| compound | symmetry | functional | remark | electron band mass [m_0] |
|---|---|---|---|---|
| YGaCl6 | R-3 | LMBJ | - | 0.88 |
| Al$_{7}$P$_{4}$Sb$_{3}$ | R3m, #160 | TPSS | doubtful: the gap is so narrow that the bands may be inverted | 0.36 |